Calculated properties

We ran r2SCAN meta-GGA on CsRhH<sub>4</sub> (#15) and found that its electron effective mass m<sub>n</sub>* (density of states) is 1.2 m0, its conduction band effective density of states N<sub>c</sub> at 300 K is 3.5e+19 cm^-3, its gap to the next-higher conduction band is 0.67 eV, its m<sub>h</sub>* is 1.7 m0, its hole density-of-states effective mass is 12 m0 and its effective valence band density of states (300 K) is 1e+21 cm^-3.
We ran r2SCAN meta-GGA on LaAu<sub>2</sub>O<sub>4</sub> (#15) and found that its mean La Bader volume is 17.8 Å^3, its mean Au Bader volume is 16.7 Å^3 and its mean O Bader volume is 11.8 Å^3.
When BaAu<sub>2</sub>SnBi (#119) is calculated with r²SCAN+rVV10, the calculated energy gap is 0.0 eV.
We ran r2SCAN meta-GGA on Mn<sub>2</sub>Co<sub>4</sub>Sn<sub>2</sub>C (#139) and found that its maximum spin moment within an atomic sphere is 3.12 μB and its energy of the lowest competing magnetic order relative to the lowest altermagnetic order is -207 meV per magnetic atom.
When L10 TiGa (#123) is calculated with r2SCAN meta-GGA (remark: metallic, and in good metals electrons carry most of the heat), the electronic thermal conductivity LσT at 300 K (Wiedemann–Franz) is 49 W/(m·K), the bulk-to-shear modulus ratio is 1.58, the compressional wave velocity is 6.11 km/s, the speed of sound (transverse waves) is 3.58 km/s, the mean sound velocity v<sub>m</sub> is 3.97 km/s, the θ<sub>D</sub> is 474 K and the κ<sub>ph</sub>,min is 1.2 W/(m·K).
We ran r2SCAN meta-GGA on W2Cr4Al3C3 (C2/c) and found that its maximum spin moment within an atomic sphere is 1.50 μB and its energy of the lowest competing magnetic order relative to the lowest altermagnetic order is -136 meV per magnetic atom.
When NaPuSnCl<sub>6</sub> (#163) is calculated with r²SCAN+rVV10, the m<sub>n</sub>* parallel to the (001) plane is 24 m0 and the electron effective mass along c is 35 m0.
We ran HSE06 hybrid DFT on Ca<sub>4</sub>CrN<sub>4</sub> (#2) and found that its calculated energy gap is 1.4 eV.
When ScHf<sub>4</sub>C<sub>3</sub>N<sub>2</sub> (#166) is calculated with r2SCAN meta-GGA, the reflectance trough wavelength is 630 nm and the reflectance at the dip is 28 %.
We ran r2SCAN meta-GGA on Y<sub>6</sub>Ge<sub>2</sub>SbS<sub>3</sub> (#12) and found that its reflectance at a wavelength of 450 nm is 33 %, its reflectance at a wavelength of 550 nm is 33 %, its reflectance at a wavelength of 633 nm is 35 % and its reflectance at a wavelength of 650 nm is 36 %.
We ran r²SCAN+U on La<sub>2</sub>MnCrO<sub>6</sub> (#14) and found that its maximum spin moment within an atomic sphere is 3.26 μB, its average spin splitting within 1 eV below the valence band maximum is 0.022 eV, its mean spin-splitting energy over the first 1 eV of the unoccupied bands is 0.011 eV and its energy of the lowest competing magnetic order relative to the lowest altermagnetic order is 2.9 meV per magnetic atom.
We ran r2SCAN meta-GGA on LaFe<sub>6</sub>Al<sub>6</sub> (#71) and found that its compression modulus is 112 GPa.
When La2AgAlTe5 (Cmc21) is calculated with r²SCAN+rVV10, the electron effective mass m<sub>n</sub>* (density of states) is 2.0 m0, the conduction band effective density of states N<sub>c</sub> at 300 K is 6.8e+19 cm^-3, the gap to the next-higher conduction band is 0.00 eV, the m<sub>h</sub>* is 0.96 m0, the hole density-of-states effective mass is 1.5 m0 and the effective valence band density of states (300 K) is 4.6e+19 cm^-3.
We ran r²SCAN+rVV10 on CdBeTe<sub>2</sub> (#122) and found that its compression modulus is 51 GPa.
We ran r2SCAN meta-GGA on Ca4NiAu (C2/c) and found that its average net Bader charge per Ca atom is 1.18 e, its average net Bader charge per Ni atom is -2.13 e and its average net Bader charge per Au atom is -2.60 e.
We ran r²SCAN+U+rVV10 on C<sub>2</sub>H<sub>14</sub>F<sub>2</sub>Fe<sub>2</sub>N<sub>2</sub>O<sub>10</sub>S<sub>2</sub> (#2) and found that its mean N Bader volume is 12.7 Å^3, its mean H Bader volume is 3.1 Å^3, its mean Fe Bader volume is 9.6 Å^3, its mean C Bader volume is 7.6 Å^3, its mean O Bader volume is 15.7 Å^3 and its mean S Bader volume is 3.5 Å^3.
We ran r2SCAN meta-GGA on ZrAl3-type MnPd<sub>3</sub> and found that its elastic stiffness constant C<sub>11</sub> is 200 GPa, its elastic stiffness constant C<sub>12</sub> is 148 GPa, its elastic stiffness constant C<sub>13</sub> is 140 GPa, its elastic stiffness constant C<sub>33</sub> is 203 GPa, its elastic stiffness constant C<sub>44</sub> is 84.7 GPa and its elastic stiffness constant C<sub>66</sub> is 86.0 GPa.
We ran r²SCAN+rVV10 on NH<sub>4</sub>AgMoS<sub>4</sub> (#82) and found that its pressure derivative of the band gap is -5.4 meV/GPa, its calculated volume deformation potential of the band gap a<sub>V</sub> is 0.11 eV, its calculated hydrostatic deformation potential of the lowest direct gap (dE/d ln V) is 0.10 eV and its bulk modulus under hydrostatic loading is 20.5 GPa.
We ran r2SCAN meta-GGA on lead(II) zirconate (#74) and found that its elastic stiffness constant C<sub>11</sub> is 263 GPa, its elastic stiffness constant C<sub>12</sub> is 84.1 GPa, its elastic stiffness constant C<sub>13</sub> is 123 GPa, its elastic stiffness constant C<sub>22</sub> is 288 GPa, its elastic stiffness constant C<sub>23</sub> is 112 GPa and its elastic stiffness constant C<sub>33</sub> is 276 GPa.
When half-Heusler GdAuPb is calculated with r2SCAN meta-GGA, the elastic stiffness constant C<sub>11</sub> is 121 GPa, the elastic stiffness constant C<sub>12</sub> is 55.7 GPa and the elastic stiffness constant C<sub>44</sub> is 39.1 GPa.
We ran r2SCAN meta-GGA on K3Hg2IrO6 (C2/m) and found that its formation energy per atom is -1.0 eV per atom.
When CaCrH<sub>5</sub> (#62) is calculated with r2SCAN meta-GGA, the formation energy per atom is -0.4 eV per atom.
We ran r2SCAN meta-GGA on CuInHfS<sub>3</sub> (#11) and found that its elastic stiffness constant C<sub>44</sub> is 27.4 GPa, its elastic stiffness constant C<sub>55</sub> is 25.1 GPa, its elastic stiffness constant C<sub>66</sub> is 21.8 GPa, its elastic stiffness constant C<sub>15</sub> is 3.6 GPa, its elastic stiffness constant C<sub>25</sub> is 3.6 GPa and its elastic stiffness constant C<sub>35</sub> is 17.2 GPa.
We ran r2SCAN meta-GGA on La2CoNi (Amm2) (remark: metallic, and in good metals electrons carry most of the heat) and found that its bulk-to-shear modulus ratio is 2.61, its compressional wave velocity is 3.00 km/s, its speed of sound (transverse waves) is 1.51 km/s, its mean sound velocity v<sub>m</sub> is 1.70 km/s, its θ<sub>D</sub> is 175 K and its κ<sub>ph</sub>,min is 0.40 W/(m·K).
We ran r2SCAN meta-GGA on TiSnO4 (Cm) and found that its elastic stiffness constant C<sub>11</sub> is 349 GPa, its elastic stiffness constant C<sub>12</sub> is 95.1 GPa, its elastic stiffness constant C<sub>13</sub> is 149 GPa, its elastic stiffness constant C<sub>22</sub> is 441 GPa, its elastic stiffness constant C<sub>23</sub> is 106 GPa and its elastic stiffness constant C<sub>33</sub> is 351 GPa.
When Hf<sub>6</sub>N (#162) is calculated with r2SCAN meta-GGA, the interband ε<sub>2</sub> averaged over 800–2500 nm is 36.
We ran r2SCAN meta-GGA on SrZn<sub>2</sub>Ga<sub>6</sub> (#123) and found that its product of resistivity and electron mean free path along the least favourable axis is 33.1 ×10⁻¹⁶ Ω m².
When lithium tetramolybdate (#2) is calculated with r2SCAN meta-GGA, the 4d-projected electron count per Mo site in the occupied bands is 3.4, the Mo 4d-band center vs. VBM (occupied states) is -4.17 eV, the 2p-projected electron count per O site in the occupied bands is 4.7 and the O 2p-band center vs. VBM (occupied states) is -2.58 eV.
We ran HSE06 hybrid DFT on Cu6OF11 (P1) and found that its calculated energy gap is 2.0 eV.
When CaAg<sub>2</sub>Bi<sub>2</sub> (#63) is calculated with r²SCAN+rVV10, the reflectance at a wavelength of 450 nm is 42 %, the reflectance at a wavelength of 550 nm is 44 %, the reflectance at a wavelength of 633 nm is 59 % and the reflectance at a wavelength of 650 nm is 62 %.
When CrPt<sub>2</sub>Sn<sub>4</sub> (#166) is calculated with r2SCAN meta-GGA, the ε<sub>2</sub> at 3 eV excluding the intraband (Drude) term is 14 and the ε<sub>2</sub> at 5 eV excluding the intraband (Drude) term is 7.8.
When Na<sub>3</sub>AsSe<sub>4</sub> (#217) is calculated with r²SCAN+rVV10, the formation energy per atom is -0.8 eV per atom.